compound & method & Hirshfeld charge summed over the atoms of the NH2 moiety [e] & Hirshfeld charge of the C atom with no attached H [e] & Hirshfeld q_min(CH) [e] & Hirshfeld charge of the most positive CH group [e] \\
\hline
gaseous aniline & ωB97X-D3(BJ) & 0.04 & 0.03 & -0.03 & 0.00 \\